First-principles data

When the etch step (*O)(*Si)(*SiCl)SiCl + Cl(g) → Si-Cl-Si, with the radical bridging the two atoms whose bond has parted (Cl• breaking the Si-Si dimer bond; O inserted in one of its back bonds) on Si(100)-(2×1) slab fully Cl-capped at the dimers, one Cl per dimer atom (1.18 nm² cell) is calculated with rev-vdW-DF2//r2SCAN+rVV10 (remark: not checked against measurements; its electronic state is in doubt; without the halogen atom's spin-orbit coupling), the reaction energy relative to the separated reactants is -1.61 eV.

We ran DD-r2SCAN on Ir replacing Zr in monoclinic zirconia (net spin 0 μB at charge -1 and 1 μB at charge -2) (remark: a lower electronic state was found; one charge is never the lowest (negative U); from an extrapolated curve; such values missed their lab check) and found that its E(q = -2, Req of q = -1) − E(q = -2, Req of q = -2) is 1.89 eV.

We ran r2SCAN + T-matrix and Boltzmann transport on Ti on B's site in cubic BAs (F-43m) (charge -1, 2 unpaired electrons, Ti relaxed off the site, like an interstitial beside a vacancy, no free-carrier scattering, 1e20 defects/cm³) (remark: this method missed its lab check on dopants that give free carriers; leaves out scattering by the defect's spin or reorientation) and found that its average inverse phonon lifetime due to defects at 1.5 THz is 1.1 ns⁻¹, its average inverse phonon lifetime due to defects at 2 THz is 4.7 ns⁻¹, its average inverse phonon lifetime due to defects at 3 THz is 110 ns⁻¹, its average inverse phonon lifetime due to defects at 4 THz is 110 ns⁻¹, its average inverse phonon lifetime due to defects at 6 THz is 150 ns⁻¹ and its average inverse phonon lifetime due to defects at 8 THz is 120 ns⁻¹.

When F_O in the TiN(001)–m-HfO2(010)–TiN(001) capacitor stack with 7.5 surplus O per nm² (4.5 Å from the electrode's outer plane at interface 1, in the monoclinic HfO2, at a site bonded to 3 Hf, 9.4×10¹³ per cm²) is calculated with HSE06 (remark: one site in one model; includes a wider rearrangement of the stack; only its sign was checked against measurements), the electron injection barrier shift (positive = EWF increase) is -0.30 eV.